Simulation summary

crystal; case; method; length of the new N-C bond in the product [Å]; length of the new N-Si bond in the product [Å]
H-covered 4H-SiC(0001) with bilayer steps, apart from the reacting sites; "reaction N2(g) → N2* (addition to dangling bonds; one N atom bonds to each site) at an atom of a step's edge and a top atom bonded to it (bare C and bare Si), cell cross-section 2.62 nm² parallel to the surface"; r2SCAN+rVV10; 1.55; 1.88